crystal	symmetry	case	method	remark	principal ¹¹⁵In hyperfine value (smallest in size) [MHz]	principal ¹¹⁵In hyperfine value (middle in size) [MHz]	principal ¹¹⁵In hyperfine value (largest in size) [MHz]
bixbyite In2O3	Ia-3	Hf on In's site next to a vacancy of In, charge -1, spin 1/2, on the In site with 6 O at a mean 2.18 Å and the In site with 6 O at a mean 2.19 Å, about C1 symmetry, nucleus: In with 6 O at 2.12 to 2.22 Å, 2.16 Å from the atom with the most spin	HSE06	this charge is never the stable one; the isotropic part lacks core polarization	-116	-119	-124